Within r2SCAN meta-GGA, an Ag2GePbS4(1 1 0) slab (space group No. 40) is found to have a specific surface energy of 0.34 J/m2.
Measurements on Mg (P63/mmc) find a mean surface energy of 0.79 J/m². an α-Mg(10-10) slab was studied in r2SCAN meta-GGA, where its specific surface energy equals 0.70 J/m2.
an Ir3Nb2Ru(0 1 0) slab (space group No. 65) was studied in r2SCAN meta-GGA, where its specific surface energy equals 3.11 J/m2.
a CeNiPb(3 1 1) slab (space group No. 216) (no spin) was studied in r2SCAN meta-GGA (remark: may be polar), where its specific surface energy equals 1.35 J/m2.
Within r2SCAN meta-GGA, the (102) surface of Ca3IrZn2 (space group Pnma) is found to have a specific surface energy of 0.64 J/m2.
Within r2SCAN+rVV10, a Na2O7Se2(1 0 1) slab (space group No. 2) is found to have a specific surface energy of 0.33 J/m2.
a GeRh3Sm2(01-15) slab (space group No. 166) was studied in r2SCAN meta-GGA, where its specific surface energy equals 1.54 J/m2.
an As4Sc5Se(1 0 5) slab (space group No. 71) was studied in r2SCAN+rVV10, where its specific surface energy equals 0.87 J/m2.